Simulation summary

Q: What does PBE give for an isolated sheet of VS2?
A: The total magnetic moment per atom is 0.3 μB per atom.

Task: estimate the PBE result for Ba3HfTi2O9 [P4mm].
Answer: heat of formation -3.2 eV atom⁻¹

Q: What does PBE give for Fe3Ni [Pm-3m] (lattice fixed to that of Fe3Pt) (remark: doubtful)?
A: The total magnetic moment per atom is 2.2 μB per atom.

Task: estimate the r²SCAN+D3(BJ) result for LiCuCl2 [R-3m] (P = 3 GPa).
Answer: atomic volume 15 Å^3/atom

Task: estimate the PBE result for RuTiS4 [Cmmm].
Answer: atomic volume 19 Å^3/atom

Q: What does CHGNet 0.3.0 (machine-learned potential) give for Pb6S5Se [P-3m1] (under biaxial strain of +4.5% in the (0001) plane)?
A: The energy relative to the unstrained structure is 9.297 meV/atom and the ⟨σ∥⟩ (tension positive) is 1.209 GPa.

Task: estimate the PET-OMAD-S+D3(BJ) (machine-learned potential) result for HfF2Cl2 [Cmmm].
Answer: atomic volume 25 Å^3/atom

Q: What does r²SCAN+rVV10 give for an isolated sheet of VOCl (ε_biax = +1% in plane)?
A: The E_vac − E_VBM is 5.8 eV.

Task: estimate the PBE0@PBE result for Ba2LaNbS6 [C2/m].
Answer: calculated direct band gap 2.538 eV

Task: estimate the PBEsol result for RhCo [R-3m].
Answer: ρ_calc 11.00 g/cc, average nearest-neighbor distance ⟨dNN⟩ 2.567 Å, unit-cell parameter a 2.604 Å, cell parameter along the c axis 12.48 Å and mean bond length between the Rh site and its 12 nearest neighbours 2.585 Å

Q: What does PBE+D3(BJ) give for ScSb3Se4Te2 [R3m] ([0001] axis strained uniaxially by +1%)?
A: The calculated direct band gap is 0.232 eV.

Task: estimate the PET-OMat-S (machine-learned potential) result for TaMo [Cmmm] (remark: without LO-TO splitting).
Answer: highest-frequency Γ mode without LO–TO splitting 207 cm^-1